{"formula": "gaseous InMe3", "case": "name: trimethylindium (TMIn)", "xc": "CCSD(T)//ωB97X-D3(BJ)", "remark": "not checked against measurements", "vertical ionization energy [eV]": 9.10, "AIE [eV]": 8.09, "adiabatic electron affinity (AEA) [eV]": 0.28, "negative-ion vertical detachment energy [eV]": 0.98}
{"formula": "gas-phase DEA channel TiCl3(NSi2H6) + e⁻ → TiCl3 + NSi2H6⁻", "xc": "PBE0-D3(BJ)//ωB97X-D3(BJ)", "remark": "not checked against measurements", "E_th (thermochemical, 0 K) [eV]": 0.81}
{"formula": "Zr-doped rutile TiO2 (1 Zr replacing Ti in 16 formula units)", "case": "stress-free, space group Fmm2, the ideal rutile cell's axes a ≤ b, single domain at 0 K and fixed strain", "xc": "DFT-PBEsol", "remark": "the same calculation in r2SCAN+rVV10 missed its lab check; a very soft mode makes the permittivity uncertain along one axis; functionals disagree over twofold along one direction; functionals disagree on whether it's polar; the cell is polar, so this may be a frozen ferroelectric's response; undoped rutile TiO2 comes out much too soft", "smallest principal value of the zero-frequency dielectric tensor": 458, "median eigenvalue of the static permittivity tensor ε_s": 560, "static dielectric constant κ along the highest-permittivity principal axis": 730}
{"formula": "the gas-phase dissociative ionization e⁻ + WH2F2 → WH2F⁺ + F + 2 e⁻", "xc": "B2GP-PLYP-D3(BJ)//ωB97X-D3(BJ)", "remark": "not checked against measurements; a ground state's spin is unsure", "E_th (thermochemical, 0 K) [eV]": 14.30}
{"formula": "fluorinated monoclinic HfO2(-111) with a surface F density of 18.3 × 10¹⁴ cm⁻²", "case": "Hf atom (bonded to 4 N, and to 2 F of the surface) of intact adsorbed Hf(NMe2)4, adsorbate coverage of 0.76 per nm²", "xc": "HSE06 ΔSCF on r2SCAN+rVV10 geometries", "remark": "not checked against measurements; the surface is metastable, as it has a lower form; a bond of the surface opens; less sure for a transition metal in a compound", "Hf 4f7/2 core-level shift referenced to Hf bound to 4 N in gaseous TDMAH [eV]": 2.97}
{"formula": "Si(001)-2x1:H", "case": "reaction SiCl2(g) + H* → SiHCl2* (insertion in a surface bond) at a surface Ge atom next to Ge, cell cross-section 2.36 nm² parallel to the surface", "xc": "transition-state theory on HSE06-D3(BJ)//r2SCAN+rVV10", "remark": "not checked against measurements", "lg(k/s⁻¹), adsorbed state → TS, at 800 °C": 10.0, "lg(k/s⁻¹), adsorbed state → TS, at 1000 °C": 10.5}
{"formula": "gas-phase reaction InMe2Et → InMeEt + Me", "xc": "ωB97M-V//PBE0-D3(BJ)", "remark": "not checked against measurements", "BDE_298 [kJ mol⁻¹]": 268.3, "Δ_rG (298 K, 1 bar) [kJ mol⁻¹]": 225, "Δ_rG (500 K, 1 bar) [kJ mol⁻¹]": 194, "Δ_rG (700 K, 1 bar) [kJ mol⁻¹]": 163}
{"formula": "a vacancy of Ta in amorphous TaC", "case": "mean over sites", "xc": "DFT-r2SCAN", "remark": "not checked against measurements; a learned potential made the glass; sites were chosen for an easy hop of the host's atom", "vacancy hopping barrier through exchange with a neighbouring Ta atom [eV]": 1.42}
{"formula": "a-SiO2 (4.1 OH/nm²)", "case": "reaction Hacac → acac* + H* (by O-H scission, opening one of the surface's Si-O bonds; Hacac = acetylacetone (enol)), cell footprint 1.45 nm²", "xc": "ωB97M-V//r2SCAN+rVV10", "remark": "not checked against measurements; one patch of a glass that a learned potential made; the slab has a lower form", "ΔE_r for forming the adsorbed products from the non-interacting reactants [eV]": -1.05}
{"formula": "the reaction H2* + F* → HF* + H* on Si/Ti-terminated Ti5Si3(0001)", "xc": "rev-vdW-DF2", "remark": "not checked against measurements; the program warned about an electronic state", "reaction energy at infinite separation of the adsorbed species [eV]": 1.10}
{"formula": "the gas-phase dissociative ionization e⁻ + SnMe3Br → SnMe3 + Br⁺ + 2 e⁻", "xc": "r2SCAN-D4//ωB97X-D3(BJ)", "remark": "not checked against measurements", "E_th (thermochemical, 0 K) [eV]": 15.50}
{"formula": "single Zn-for-Si substitution 3.0 Å under the mixed Co–Si termination of CoSi(100)", "xc": "rev-vdW-DF2", "height h of Zn above the top atoms of the bare surface [angstrom]": -2.96, "Δr(Zn) relative to the lattice site [angstrom]": 0.02, "shortest d(Zn–Co) [angstrom]": 2.40, "shortest d(Zn–Si) [angstrom]": 2.68, "partial charge on Zn from Bader analysis [e]": 0.24, "Δr_max (host atoms) [angstrom]": 0.14}
{"formula": "N_O defect in melt-quenched amorphous InGaZnO4 (quench rate: 3 K/ps)", "case": "E_F at the CB minimum, chemical potentials set to half the N2 and O2 energies, oxygen site previously 1.82 Å from Ga, 1.91 Å from Zn and 2.07 Å from In", "xc": "HSE06 (relaxed in HSE06)", "remark": "a learned potential made the glass; not checked against measurements, and a related check on crystals missed; one site in one model", "energy required to form the defect in charge state +1 [eV]": 5.31, "energy required to form the defect in charge state 0 [eV]": 4.35, "energy required to form the defect in charge state -1 [eV]": 4.02}
{"formula": "C at the asymmetric 31° grain boundary (-5 -3 4)/(-3 2 1) in θ-CuAl2", "case": "energetically lowest configuration sampled, 5.44 solute atoms per square nanometre", "xc": "DFT-r2SCAN", "remark": "the solute changed the boundary's structure; a lower structure may exist", "minimum C-Al distance [angstrom]": 1.96, "mean atomic volume of the C solutes from Voronoi tessellation [Å3]": 10.0}
{"formula": "hydroxylated monoclinic ZrO2(-111) surface (4.5 bridging OH/nm²)", "case": "surface O atom (bonded to H and Zr, and to Si of the adsorbate; donating an H bond to Cl; 0.4 Å above the adsorbate-free surface's top heavy atom) beside reacted Si(nPr)Cl3 (split into C3H7Cl2Si (on O and Zr) and Cl (on Zr)), adsorbate coverage of 0.75 per nm²", "xc": "r2SCAN+rVV10", "remark": "other products may be lower", "length of the O–H bond [angstrom]": 0.99, "length of the O–Zr bond [angstrom]": 2.21, "length of the O-Si bond to the adsorbed species [angstrom]": 1.71, "H···A contact length of the donated hydrogen bond (A = Cl) [angstrom]": 2.11}
{"formula": "CH2-bridged OSG (SiCOH) with CH2 at 25% of the bridging sites (modeled as Si32C16O48H32)", "case": "reaction Si-O + HF → Si-F + H-O of one molecule with one Si-O bond, single typical site, bond length 1.63 Å, target Si coordination: 4 O, leaving O coordination: 2 Si, bond angle at O: 128°, evaluated for the reaction product", "xc": "r2SCAN+rVV10", "remark": "the glass is a bond-switching model", "Bader charge on the attacked Si atom [e]": 3.28, "q_Bader(leaving O) [e]": -1.50, "Bader charge of the molecule-derived F [e]": -0.85, "transferred-H Bader charge [e]": 0.68}